Compound & Space group & System & Theory & Remark & Result \\
\hline
GeSi4 & I41/a & P substituting for Ge, 1 in 8 & r2SCAN & - & lattice constant a 8.647 Å; lattice constant c 5.462 Å; mean distance from the doped site to its 4 nearest neighbours 2.350 Å; change in volume per atom -0.912 % \\
Sn3Ge13 & Cm & Sb substituting for Sn (site 1 of 3), 1 in 6 & PBEsol & doubtful & substitution energy 0.2 eV \\
Ti$_4$AuZnC$_2$ & No. 187 & Sn$_\text{Zn}$, 1 in every 4 substituted & HSE06 & - & density of states within about 0.4 eV of the Fermi level 0.444 states/eV per atom \\
Ti$_3$TaCoAl$_5$ (110) surface & No. 99 & film thickness 7.9 Å & r2SCAN & - & surface energy 1.9 J/m² \\
Hf$_6$CrSnPb & No. 174 & - & PBEsol & - & formation energy -0.2 eV per atom \\
CdHgZn$_2$Te$_4$ (010) surface & No. 8 & film thickness 8.8 Å & PBEsol+D3(BJ) & doubtful: it includes the strain energy of another functional's geometry & surface energy 0.5 J/m² \\
YTlSSe (11-20) surface & No. 186 & film thickness 8.0 Å & PBEsol & - & electron affinity 2.7 eV \\
Ru$_2$Co (11-20) surface & No. 187 & film thickness 4.0 Å & PBEsol & - & magnetic moment 0.6 μB per atom \\
CrZrCN & No. 160 & - & PBEsol & not the ground state & lattice constant a 3.140 Å; lattice constant c 14.59 Å; density 6.765 g/cm³; mean distance to the nearest neighbour 2.135 Å; shortest distance between two atoms 2.076 Å \\
LiCNS (010) surface & No. 62 & film thickness 3.6 Å & r2SCAN+D3(BJ)-ATM & - & electron affinity 1.7 eV \\
CaLaPd2As2 & P-3m1 & (11-20) surface, 8.6 Å film & r2SCAN & - & density of states within about 0.2 eV of the Fermi level 0.705 states/eV per atom \\
In2GaP2Sb & Cm & (010) surface, 4.2 Å film & HSE12s & - & ionization energy 5.6 eV \\
BaAu$_2$Al$_3$ (110) surface & No. 12 & film thickness 8.4 Å & PBEsol & - & work function 3.4 eV \\
Cs$_2$K$_2$ZnSb$_2$ & No. 166 & - & TPSSh & - & volume 48 Å³ per atom \\
MgAl$_2$B$_6$ (10-10) surface & No. 191 & film thickness 18.2 Å & WC & - & work function 5.1 eV \\
Zn$_6$TeS$_5$ & No. 157 & - & HSE06 & - & energy of mixing from ZnTe and ZnS in the P63mc structure 26.64 meV/atom \\
Ca$_2$Cu$_4$Si$_3$P & No. 99 & Si$_\text{P}^{0}$, 40-atom supercell & r2SCAN & - & mean outward shift of the defect site's first shell of neighbours 0.008 Å; largest shift of a host atom 0.028 Å \\
Ta$_2$Al (101) surface & No. 140 & film thickness 17.8 Å & HSE06 & doubtful: it includes the strain energy of another functional's geometry & surface energy 2.6 J/m² \\
Hf7C3 & R-3m & Y substituting for Hf (site 4 of 4), 1 in 28 & PBEsol & - & density of states within about 0.4 eV of the Fermi level 0.597 states/eV per atom \\
OsTlOCl$_4$ & - & As$_\text{O}$ in a sheet, 1 in every 4 substituted & r2SCAN+SOC & - & density of states within about 0.4 eV of the Fermi level 0.404 states/eV per atom \\
TiMoSiGe & No. 25 & Bi$_\text{Ge}$, 1 in every 8 substituted & r2SCAN & - & density of states within about 0.4 eV of the Fermi level 0.607 states/eV per atom \\
Mn$_3$Co (110) surface & No. 225 & film thickness 7.9 Å & PBEsol+DMFT & - & calculated band gap 0.0 eV \\
NiAs-type aluminum arsenide & - & S$_\text{As}$, 1 in every 18 substituted & r2SCAN & - & lattice constant a 3.741 Å; lattice constant c 5.935 Å; mean distance from the doped site to its 6 nearest neighbours 2.646 Å; change in volume per atom -0.501 % \\
V$_7$W$_6$ & No. 166 & - & PET-OMat-S (machine-learned potential) & - & formation energy 0.0 eV per atom \\